Calculated properties

[r2SCAN meta-GGA] cubic Sr2MnBiO6 (space group #225): calculated Eg sampled on the k-grid (possibly larger than the full-zone gap, set to 0 when less than 0.1 eV) = 0.00 eV
[GGA-PBEsol] SnSeTe, 2D slab: mean density of states in a window of roughly ±0.2 eV centred on EF = 0.665 states/eV per atom
[r²SCAN+rVV10] tetragonal Li6SiWTe8 (space group #111), (001) biaxial strain, ε = +0.8%: calculated electronic band gap = 0.00 eV
[WC] orthorhombic PbSi2C2Sn (space group #44): calculated electronic band gap = 0.00 eV
[PBE+D3] simple cubic Bi: mean density of states in a window of roughly ±0.2 eV centred on EF = 0.554 states/eV per atom
[r2SCAN meta-GGA] NbMoV2Se8 (space group Pmmm) (remark: doubtful): total magnetic moment per atom = 0.32 μB per atom
[GGA-PBE] WMo3 (space group P4/mmm): mean density of states in a window of roughly ±0.2 eV centred on EF = 0.549 states/eV per atom
[Stillinger-Weber (force field)] monoclinic ordered Hg0.25Zn0.75S0.75Te0.25 (space group #8), under uniaxial strain of +1.5% in the [001] direction: energy relative to the unstrained structure = 1.300 meV per atom, longitudinal stress in uniaxial tension (+) or compression (−) = 1.192 GPa
[HSE06@PBE] rhombohedral LuSF (space group #166): calculated electronic band gap = 3.41 eV
[r²SCAN+rVV10] cubic LaAlO3 (space group #221), ε_biax = +2.4% in the (001) plane, all other strains zero: conduction-band effective mass = 0.55 m₀
[GGA-PBEsol] trigonal InBN2 (space group #156): conduction-band effective mass = 0.16 m₀
[PET-OMat-S (machine-learned potential)] gamma-TiAl (space group P4/mmm) (remark: without LO-TO splitting): top zone-centre optical mode = 290 cm^-1